First-principles data

| Crystal | Symmetry | System | Method | Remark | Result |
|---|---|---|---|---|---|
| Hg5SSe4 | R3m | -1% uniaxial strain along [0001] | Stillinger-Weber (force field) | - | strain energy per atom 0.538 meV/atom; applied uniaxial stress (σ > 0 for tension) -0.624 GPa |
| BiSb₃Se₂Te₄ | - | nanosheet, +0.8% in-plane uniaxial strain perpendicular to the shortest lattice vector | DFT-PBE | - | strain energy per atom 0.404 meV/atom; σ_2D (uniaxial, tensile positive) 0.504 N/m |
| Ni₂SiGe | Pmc2₁, orthorhombic | uniaxial strain ε = -2.25% along [010] | MACE-MPA-0 (machine-learned potential) | - | strain energy per atom 2.083 meV/atom; applied uniaxial stress (σ > 0 for tension) -2.230 GPa |
| Au₃Cu₄ | Imm2, orthorhombic | +2% biaxial strain parallel to (001) | PET-OMAD-S (machine-learned potential) | - | strain energy per atom 3.933 meV/atom; average in-plane normal stress (+ tensile, − compressive) 2.283 GPa |
| Hg₂SSe | P3m1, trigonal | -1.5% biaxial strain parallel to (0001) | DFT-PBE | - | strain energy per atom 3.594 meV/atom; average in-plane normal stress (+ tensile, − compressive) -1.205 GPa |
| Sc₂In₂AlN₅ | R3m, rhombohedral | ε_biax = +1.6% in the (0001) plane, all other strains zero | PET-OMat-S+D3(BJ) (machine-learned potential) | - | strain energy per atom 8.779 meV/atom; average in-plane normal stress (+ tensile, − compressive) 7.482 GPa |
| zincblende aluminum phosphide | - | under +1.12% shear between [110] and [001] | DFT-PBE | - | strain energy per atom 0.495 meV/atom; shear component of the stress tensor 0.670 GPa |
| strontium hexaboride (SrB₆) | Pm3̄m, cubic | uniaxial strain ε = -2.4% along [110] | DFT-r2SCAN | - | strain energy per atom 5.098 meV/atom; applied uniaxial stress (σ > 0 for tension) -5.838 GPa |
| MgZn₂O₃ | P3m1, trigonal | ε_biax = +3% in the (101̄0) plane, all other strains zero | DFT (LDA) | - | strain energy per atom 19.76 meV/atom; average in-plane normal stress (+ tensile, − compressive) 8.662 GPa |
| LaAgSTe | P2₁/c, monoclinic | -0.8% biaxial strain parallel to (010) | DFT (LDA) | - | strain energy per atom 1.123 meV/atom; average in-plane normal stress (+ tensile, − compressive) -0.944 GPa |
| SnO2 | I4/m | +1.6% uniaxial strain along [001], other dimensions held | vdW-DF-cx | - | strain energy per atom 3.149 meV/atom; applied uniaxial stress (σ > 0 for tension) 3.947 GPa |
| zirconium tetrachloride (ZrCl₄) | P2/c, monoclinic | uniaxial strain ε = -1.5% along [010] | MACE-MPA-0+D3(BJ) (machine-learned potential) | - | strain energy per atom 0.371 meV/atom; applied uniaxial stress (σ > 0 for tension) -0.284 GPa |
| Fe₂Co₃Cu₃ | P4mm, tetragonal | +1.2% biaxial strain parallel to (001) | SevenNet-0 (machine-learned potential) | - | strain energy per atom 1.237 meV/atom; average in-plane normal stress (+ tensile, − compressive) 1.413 GPa |
| Fe₃CoPdNi | Amm2, orthorhombic | uniaxial strain ε = +1.5% along [001] | MACE-MPA-0 (machine-learned potential) | - | strain energy per atom 0.662 meV/atom; applied uniaxial stress (σ > 0 for tension) 1.174 GPa |
| AgAu₂ | Cmcm, orthorhombic | +1% biaxial strain parallel to (001) | EAM (force field) | - | strain energy per atom 0.858 meV/atom; average in-plane normal stress (+ tensile, − compressive) 0.794 GPa |
| Ge₂SSe₃ | C2, monoclinic | -1.2% biaxial strain parallel to (001) | DFT-r2SCAN | - | strain energy per atom 1.211 meV/atom; average in-plane normal stress (+ tensile, − compressive) -0.493 GPa |
| ZrTiSe₄ | - | nanosheet, both in-plane lattice constants changed by +2% | RPBE | doubtful | strain energy per atom 6.876 meV/atom |
| Au4In3Sn | Pmm2 | +3% biaxial strain in the (010) plane, other dimensions held | PET-OMat-S (machine-learned potential) | - | strain energy per atom 15.90 meV/atom; average in-plane normal stress (+ tensile, − compressive) 3.521 GPa |
| ScInN₂ | R3̄m, rhombohedral | +1.5% biaxial strain parallel to (0001) | AM05 | - | strain energy per atom 6.848 meV/atom; average in-plane normal stress (+ tensile, − compressive) 6.026 GPa |
| β-copper(II) selenide | - | ε_biax = +1.6% in the (001) plane, all other strains zero | PET-OMAD-S (machine-learned potential) | - | strain energy per atom 5.940 meV/atom; average in-plane normal stress (+ tensile, − compressive) 3.012 GPa |
| SnSiGe2 | R3m | +1.6% biaxial strain in the (0001) plane, other dimensions held | MACE-MPA-0 (machine-learned potential) | - | strain energy per atom 5.560 meV/atom; average in-plane normal stress (+ tensile, − compressive) 2.102 GPa |
| wurtzite indium arsenide | - | -2% biaxial strain parallel to (0001) | DFT-PBE | - | strain energy per atom 8.187 meV/atom; average in-plane normal stress (+ tensile, − compressive) -2.262 GPa |
| WMoS₄ | - | nanosheet, uniaxial ε = +0.8% along the shortest lattice translation | DFT-PBEsol | - | strain energy per atom 0.782 meV/atom; σ_2D (uniaxial, tensile positive) 1.088 N/m |
| Nb₂AsP | Imm2, orthorhombic | +1% biaxial strain parallel to (001) | PET-MAD-S 1.6 (machine-learned potential) | - | strain energy per atom 2.977 meV/atom; average in-plane normal stress (+ tensile, − compressive) 2.824 GPa |
| Mg₃ZnSn₂O₈ | R3̄m, rhombohedral | uniaxial strain ε = -0.8% along [0001] | PET-OMat-S (machine-learned potential) | - | strain energy per atom 0.548 meV/atom; applied uniaxial stress (σ > 0 for tension) -1.776 GPa |
| Al₂AsSb | P4̄m2, tetragonal | uniaxial [110] strain of +2%, laterally clamped | DFT-PBEsol | - | strain energy per atom 2.942 meV/atom; applied uniaxial stress (σ > 0 for tension) 1.823 GPa |
| HgZn₃Se₂Te₂ | Pmm2, orthorhombic | ε_biax = +1% in the (001) plane, all other strains zero | DFT-r2SCAN | - | strain energy per atom 1.779 meV/atom; average in-plane normal stress (+ tensile, − compressive) 1.098 GPa |
| Zn₃In₂S₆ | P3m1, trigonal | uniaxial [11̄00] strain of +2.25%, laterally clamped | r²SCAN+D3(BJ) | - | strain energy per atom 3.592 meV/atom; applied uniaxial stress (σ > 0 for tension) 2.458 GPa |
| ScTaMo2 | P2/m | -2% biaxial strain in the (001) plane | PET-OMAD-S (machine-learned potential) | - | strain energy per atom 9.958 meV/atom; average in-plane normal stress (+ tensile, − compressive) -4.955 GPa |
| SiO2 | Ima2 | +4.5% shear strain between [001] and [100] | Vashishta (force field) | - | strain energy per atom 1.424 meV/atom; shear component of the stress tensor 0.590 GPa |
| WCu₅ | P6₃22, hexagonal | under +5.4% shear between [11̄00] and [112̄0] | CHGNet 0.3.0 (machine-learned potential) | - | strain energy per atom 2.529 meV/atom; shear component of the stress tensor 1.305 GPa |
| Zn₅SeTe₄ | Imm2, orthorhombic | ε_biax = +2.25% in the (001) plane, all other strains zero | DFT-r2SCAN | - | strain energy per atom 9.246 meV/atom; average in-plane normal stress (+ tensile, − compressive) 2.365 GPa |